A surface O atom (bonded to Si, and to Si of the adsorbate; level with the adsorbate-free surface's top heavy atom) beside the adsorbed product of the step O-SiMe2(NMe2)* + H → O-SiMe2(NMeCH2)* + H2 (earlier: SiMe2(NMe2)2 binds at O-H and loses NMe2 as HNMe2) on α-cristobalite SiO2(101) with 4.9 single silanols per nm² (coverage 0.61 per nm²) was studied in r2SCAN on r2SCAN+rVV10 geometries (remark: the product may have lower forms), where its ground-state q_Bader(O) equals -1.63 e and its Bader charge of O with the core hole (hole charge included) equals -0.91 e.
Within r²SCAN, a gold-for-hafnium substitution in monoclinic hafnium dioxide (P2_1/c) (charge -3, atom: O with 2 Hf at 1.99 to 2.17 Å, 1 Au at 2.01 Å and 2 O at 2.42 to 2.58 Å, 2.0 Å from the defect) is found to have an O Bader charge q (ground state) of -1.14 e and a defect-induced change in the Bader charge on oxygen of 0.15 e.